Computed values

baddeleyite-type HfO2, Ti-on-Hf substitution neighboring the N interstitial, charge +2, spin 1/2, about C1 symmetry, nucleus: Hf with 7 O at 2.03 to 2.29 Å and 1 N at 2.93 Å, 2.93 Å from the atom with the most spin / PBEsol on HSE06 geometries / Voronoi atomic spin population ρ 0.010 electrons
alpha-quartz SiO2, C-on-Si substitution neighboring a Ge-on-Si substitution, spin-polarized, total moment 0 μB at charge state 0 and 1 μB at charge state -1 / DD-r2SCAN (remark: one charge is never the lowest (negative U)) / (-/0) level relative to the valence band maximum 8.66 eV / (-/0) level's depth below the conduction band minimum 1.93 eV
near-interface V_C for SiO2 on polar-face 4H-SiC (model 3), in 4H-SiC, 6.4 Å from Si-face SiO2/4H-SiC(0001) interface 1, site coordinated by 4 Si / DFT-HSE06 (remark: one site in one model) / total spin magnetic moment (q = -1) 1 μ_B / minimum silicon–silicon separation across the vacancy in the -1 charge state 2.52 Å / largest atomic Hirshfeld spin population, on Si, charge state -1 0.21 μ_B